When SnHfPb2O6 (P4/mmm) (at 5 GPa) is calculated with HSE06@PBE, the computed band gap is 3.63 eV.

We ran PBE0@PBE on a 2D sheet of ordered HfSe1.5S0.5 (uniaxially strained by +0.8% along a shortest lattice vector) and found that its ionization energy is 6.40 eV.